DFT results

compound  symmetry  system  method  remark  result
half-Heusler GeHfPt  -  -  rSCAN  -  c44 86.62 GPa; Poisson's ratio (Hill) 0.319; longitudinal sound velocity vl (polycrystalline) 4.470 km/s; isotropic aggregate VS 2.306 km/s; Debye temperature (elastic) 287.1 K
SnPtS4  P-3m1  +2% biaxial strain in the (0001) plane, other dimensions held  hybrid DFT (HSE06)  -  calculated minimum direct energy gap 1.938 eV
orthorhombic GeO6Si2  C222  keeping the SnSi2O6 lattice  DFT-PBE  -  conduction-band effective mass 0.51 m0
orthorhombic ClCuMgP  Pmm2  -  DFT-PBE  -  unit-cell edge length a 3.496 angstrom; unit-cell parameter b 4.266 angstrom; c 6.120 angstrom; density 2.807 g/cm³; average nearest-neighbor distance 2.326 angstrom; minimum first-shell distance around P 2.207 angstrom
monoclinic C2NbTa  C2/m  ordered, space group C2/m  DFT-PBEsol  doubtful: it includes the strain energy of another functional's geometry  relative energy vs. Cm ordering 0.764 meV/atom
rhombohedral AlBi2FeO6  R3  uniaxial ε_[1-100] = +2.4%, ε⊥ = 0  hybrid DFT (HSE06)  not the ground state  net magnetic moment μ 0.50 Bohr magnetons per atom
Bi2Te3 (dibismuth tritelluride)  -  nanosheet  r²SCAN+D3(BJ)  -  in-plane ⟨Y2D⟩ 56.70 N/m
orthorhombic HfO8Si2Zr  Pmm2  -  DFT-PBE  doubtful: it includes the strain energy of another functional's geometry  E_f -2.61 eV atom⁻¹
monoclinic LaLuO8Ta2  P2  keeping the YLuTa2O8 lattice  DFT-PBE  doubtful  hole conductivity effective mass (directional harmonic mean) 2.250 m0
tetragonal CoFe8Ge2Y  I4_1/amd  -  DFT-PBE  -  largest single-site spin moment (m_max) 2.190 μ_B
cubic AgLi3  Fm-3m  -  DFT-PBEsol  without LO-TO splitting  highest optical phonon frequency at Γ 363 cm⁻¹
orthorhombic S4SnW  Imma  biaxially strained by -3% in the (001) plane, cell otherwise fixed  DFT (r2SCAN)  -  D(E) averaged from about 0.4 eV below to about 0.4 eV above EF 0.387 states/eV per atom